Calculated properties

anatase-phase TiO2 in which 4 Zn and 8 Ta replace Ti atoms in a cell of 12 formula units, lowest arrangement found, stress-free, space group P-1, the ideal anatase cell's axes a ≤ b, single domain at 0 K and fixed strain by LDA (remark: the same calculation in r2SCAN+rVV10 missed its lab check) => mean static permittivity 19.9, static permittivity along a 18.1, static permittivity along b 24.2, static permittivity along c 17.3
monoclinic (P21/c) HfO2 with Al on 6.25% of cation sites and H on 3.12% of anion sites, stress-free, one quasi-random Hf30Al2O62H2 cell by LDA => mean static permittivity (at fixed strain) 17.1, lowest principal static permittivity (at fixed strain) 14.1, middle principal static permittivity (at fixed strain) 17.6, highest principal static permittivity (at fixed strain) 19.6
rutile-structured TiO2 with 2 scandium substituted for titanium and 1 missing oxygen atom per 24 formula units, lowest arrangement found, stress-free, space group P1, the ideal rutile cell's axes a ≤ b, single domain at 0 K and fixed strain by r2SCAN+rVV10 with PBEsol's Born charges and ε∞ (remark: this method missed its lab check; the cell is polar, so this may be a frozen ferroelectric's response; undoped rutile TiO2 comes out much too soft) => mean static permittivity 233, static permittivity along a 201, static permittivity along b 189, static permittivity along c 309
carbon-doped HfO2, monoclinic P21/c polymorph, 3.12% anion-site substitution, 3.12% of O sites vacant as compensation, stress-free, Hf32C2O60 cell by PBEsol => mean static permittivity (at fixed strain) 18.1, lowest principal static permittivity (at fixed strain) 15.8, middle principal static permittivity (at fixed strain) 19.0, highest principal static permittivity (at fixed strain) 19.6
Y/P co-substituted Pca2₁ Hf0.5Zr0.5O2 (Y on 6.25% of cation sites, P on 6.25% of cation sites), stress-free, one quasi-random Hf14Zr14Y2P2O64 cell by r2SCAN+rVV10 => mean static permittivity (at fixed strain) 23.2, static permittivity along the long axis a (at fixed strain) 20.0, static permittivity along b (at fixed strain) 23.3, static permittivity along the polar axis c (at fixed strain) 26.4
perovskite-type BaTiO3 in which lanthanum replaces 1 of the barium atoms and gallium replaces 1 of the titanium atoms in 8 formula units, one quasi-random cell, stress-free, space group R3m, pseudocubic axes a ≤ b ≤ c, single domain at 0 K and fixed strain by PBEsol (remark: the same calculation in r2SCAN+rVV10 missed its lab check; the cell is polar, so this may be a frozen ferroelectric's response) => mean static permittivity 83.2, static permittivity along a 83.2, static permittivity along b 83.2, static permittivity along c 83.2
BaZrO3 (perovskite, 8 f.u.) with Ba-for-Zr substitution (×1) and O vacancy (×1), lowest arrangement found, stress-free, space group P1, pseudocubic axes a ≤ b ≤ c, single domain at 0 K and fixed strain by PBEsol (remark: the same calculation in r2SCAN+rVV10 missed its lab check; the cell is polar, so this may be a frozen ferroelectric's response) => mean static permittivity 42.3, static permittivity along a 35.5, static permittivity along b 43.7, static permittivity along c 47.7
charge-compensated Gd-doped tetragonal HfO2 (P42/nmc) with Gd on 12.5% of cation sites and vacancies on 3.12% of O sites, clamped to the polar phase's (111) plane at 0% biaxial strain, in its own lowest orientation, one quasi-random Hf28Gd4O62 cell by PBEsol (remark: the same calculation in r2SCAN+rVV10 missed its lab check; the tetragonal cell is distorted, and is tetragonal only on average) => mean static permittivity (at fixed strain) 33.9, static permittivity normal to the film (at fixed strain, with its fourfold axis at about 55° to the film's normal) 27.8, lowest principal static permittivity (at fixed strain) 27.4, middle principal static permittivity (at fixed strain) 30.2, highest principal static permittivity (at fixed strain) 44.1